Task: estimate the r2SCAN+rVV10 result for the (100) surface of Mn4GaAl5 (C2/m) (11.8 Å film).
Answer: density of states within about 0.2 eV of the Fermi level 0.514 states/eV per atom, spin polarisation near the Fermi level -28.04 % and largest spin moment on one atom 4.047 μB

Q: What does HSE give for the (10$\bar{1}$0) surface plane of La$_3$Bi$_2$Se (P$\bar{3}$m1) (slab thickness = 15.7 Å)?
A: The density of states within about 0.2 eV of the Fermi level is 0.330 states/eV per atom.

Q: What does GGA-PBEsol give for WCo$_2$Ni (I4/mmm)?
A: The density of states within about 0.2 eV of the Fermi level is 1.175 states/eV per atom, the mean Fermi velocity is 2.196 10⁵ m/s, the shear modulus (Hill average) is 135.5 GPa, the Young's modulus (Hill average) is 352.6 GPa, the elastic constant C11 is 406.4 GPa and the elastic constant C12 is 239.5 GPa.

Task: estimate the r²SCAN result for the (001) surface plane of Mo$_2$BC (Cmcm) (slab thickness = 9.1 Å).
Answer: density of states within about 0.2 eV of the Fermi level 0.486 states/eV per atom

Q: What does LDA give for the (001) surface plane of SrIrSi (P2$_1$3) (slab thickness = 6.4 Å)?
A: The density of states within about 0.2 eV of the Fermi level is 0.446 states/eV per atom.

Task: estimate the AM05 result for the (100) surface plane of YZrAs (P4/nmm) (slab thickness = 10.2 Å).
Answer: density of states within about 0.2 eV of the Fermi level 1.064 states/eV per atom

Task: estimate the GGA-PBEsol result for the (010) surface plane of TaSn$_2$ (Fddd) (slab thickness = 9.8 Å).
Answer: density of states within about 0.2 eV of the Fermi level 0.663 states/eV per atom

Task: estimate the HSE result for the (11$\bar{2}$0) surface plane of CoPt$_2$Cu$_2$ (R3m) (slab thickness = 6.7 Å).
Answer: density of states within about 0.2 eV of the Fermi level 0.252 states/eV per atom, spin polarisation near the Fermi level -2.46 % and largest spin moment on one atom 2.326 μB